{"compound": "unpassivated Al(111) surface", "system": "reaction Cu(acac)2 → Cu(acac)* + acac* (dissociative adsorption), 1.10 nm² supercell", "method": "r²SCAN+rVV10", "remark": "crowded by its periodic images; the saddle covers only a later part of the step", "TS bond length of the shorter of the two Cu–O bonds that are cleaved [Å]": 2.05, "R(Cu-O) in the transition-state geometry, longer of the two bonds broken [Å]": 2.82, "lower bound on the imaginary mode frequency at the first-order saddle point [1/cm]": 100}